First-principles data

DFT-HSE06 gives tetragonal KLiCrO<sub>4</sub> in I-4 (+2% equibiaxial strain in (001), other strain components zero) an average electron effective mass of 3.84 m₀.

HSEsol predicts that C11b Cr<sub>2</sub>Al has an electronic density of states near the Fermi level (within about 0.2 eV) of 0.457 states/eV per atom and an avg. Fermi velocity v<sub>F</sub> of 5.028 10⁵ m/s.

optPBE-vdW gives As4SeS in P-3m1 an atomic volume of 22.6 Å^3/atom.

SevenNet-0 (machine-learned potential) gives monoclinic Ni<sub>4</sub>AuSn in C2/m a Hill-averaged shear modulus G<sub>H</sub> of 32.17 GPa, a Young's modulus E in the Hill approximation of 90.33 GPa, a ν (Hill average) of 0.404, an aggregate compressional wave velocity V<sub>P</sub> of 4.227 km s⁻¹, a polycrystalline transverse sound velocity of 1.698 km s⁻¹ and a Debye characteristic temperature from elastic data of 239.6 K.

DFT-PBEsol gives PbSnSeTe in P4mm (+3% uniaxial strain along [001]) a stress along the uniaxial loading direction (positive for tension) of 1.658 GPa.

DFT-r2SCAN gives FeGe2MnZr in I-4m2 an electronic density of states near the Fermi level (within about 0.2 eV) of 0.478 states/eV per atom, a spin polarisation of the electronic states near the Fermi level of 36.76 % and a maximum local spin moment of 2.916 Bohr magnetons.

rVV10 predicts that TiSnS2Se2 in C2/m (+1.6% biaxial strain in the (100) plane, other dimensions held) has a calculated bandgap energy of 0.00 eV.

MACE-MPA-0 (machine-learned potential) predicts that monoclinic In<sub>5</sub>GaAl<sub>2</sub>N<sub>2</sub>P<sub>6</sub> in Cm (uniaxial [001] strain of -2%) has an atomic volume of 21.3 Å^3/atom.

DFT-HSE06 predicts that rhombohedral MgCd<sub>2</sub>ZnTe<sub>4</sub> in R3m has a calculated smallest direct gap of 1.740 eV.

AM05 gives orthorhombic Fe<sub>3</sub>PtNi<sub>2</sub> in Cmmm ([001]–[100] shear strain: +1.2%) an electronic density of states near the Fermi level (within about 0.2 eV) of 0.621 states/eV per atom, a spin polarisation of the electronic states near the Fermi level of -40.84 % and a maximum local spin moment of 2.682 Bohr magnetons.

MACE-MPA-0 (machine-learned potential) predicts that orthorhombic Fe<sub>2</sub>Mn<sub>5</sub> in Immm has an atomic volume of 11.0 Å^3/atom.

HSE12s predicts that HfNbPtS6 in P3m1 (-4.5% biaxial strain in the (0001) plane) has a calculated bandgap energy of 0.00 eV.